First-principles data

orthorhombic bismuth tantalate [Pnc2, No. 30], CB electrons | r2SCAN with spin–orbit coupling | thermopower S with 1e+18 carriers/cm³ at 900 K: -772 uV/K | thermopower S with 1e+19 carriers/cm³ at 900 K: -574 uV/K | thermopower S with 1e+20 carriers/cm³ at 900 K: -376 uV/K | thermopower S with 1e+21 carriers/cm³ at 900 K: -184 uV/K
rhombohedral Cd$_{4}$KAs$_{3}$ [R$\bar{3}$m, No. 166], CB electrons | r2SCAN with spin–orbit coupling (remark: The undoped crystal's own electrons and holes change the coefficient by 10 μV/K or more up to 10¹⁹ per cm³ at 300 K, up to 10¹⁹ at 600 K and up to 10¹⁹ at 900 K, and the second set's often at heavier doping and lower temperature too. Those values hang on the gap, and on giving electrons and holes the same relaxation time. r2SCAN usually makes a gap too narrow) | thermopower S with 1e+18 carriers/cm³ at 900 K: -74 uV/K | thermopower S with 1e+19 carriers/cm³ at 900 K: -83 uV/K | thermopower S with 1e+20 carriers/cm³ at 900 K: -85 uV/K
trigonal silicon carbide [P3m1, No. 156], valence-band holes | HSE06 with spin–orbit coupling | thermopower S with 1e+18 carriers/cm³ at 900 K: 736 uV/K | thermopower S with 1e+19 carriers/cm³ at 900 K: 538 uV/K | thermopower S with 1e+21 carriers/cm³ at 900 K: 160 uV/K
UB2O6 [C2/c], holes | HSE06 with spin–orbit coupling | thermopower S with 1e+18 carriers/cm³ at 900 K: 808 uV/K | thermopower S with 1e+19 carriers/cm³ at 900 K: 610 uV/K | thermopower S with 1e+20 carriers/cm³ at 900 K: 412 uV/K | thermopower S with 1e+21 carriers/cm³ at 900 K: 215 uV/K
cubic Zn$_{4}$OS$_{3}$ [P$\bar{4}$3m, No. 215], CB electrons | r2SCAN with spin–orbit coupling | thermopower S with 1e+18 carriers/cm³ at 900 K: -439 uV/K | thermopower S with 1e+19 carriers/cm³ at 900 K: -247 uV/K | thermopower S with 1e+20 carriers/cm³ at 900 K: -101 uV/K
hexagonal Mo$_{3}$CsS$_{3}$ [P6$_{3}$/m, No. 176], valence-band holes | r2SCAN with spin–orbit coupling (remark: The undoped crystal's own electrons and holes change the coefficient by 10 μV/K or more up to 10²⁰ per cm³ at 300 K, up to 10²⁰ at 600 K and up to 10²⁰ at 900 K, and the second set's often at heavier doping and lower temperature too. Those values, of which some even have their sign reversed, hang on the gap, and on giving electrons and holes the same relaxation time. r2SCAN usually makes a gap too narrow. HSE06 gives these bands a gap of 0.02 eV) | thermopower S with 1e+18 carriers/cm³ at 900 K: -3 uV/K | thermopower S with 1e+19 carriers/cm³ at 900 K: -3 uV/K | thermopower S with 1e+20 carriers/cm³ at 900 K: -6 uV/K
monoclinic SrGeV$_{2}$O$_{8}$ [C2/c, No. 15], valence-band holes | r2SCAN with spin–orbit coupling | thermopower S with 1e+18 carriers/cm³ at 900 K: 805 uV/K | thermopower S with 1e+19 carriers/cm³ at 900 K: 607 uV/K | thermopower S with 1e+20 carriers/cm³ at 900 K: 408 uV/K | thermopower S with 1e+21 carriers/cm³ at 900 K: 211 uV/K
trigonal Ba$_{3}$Si$_{6}$O$_{12}$N$_{2}$ [P$\bar{3}$, No. 147], CB electrons | r2SCAN with spin–orbit coupling | thermopower S with 1e+18 carriers/cm³ at 900 K: -553 uV/K | thermopower S with 1e+19 carriers/cm³ at 900 K: -356 uV/K | thermopower S with 1e+20 carriers/cm³ at 900 K: -171 uV/K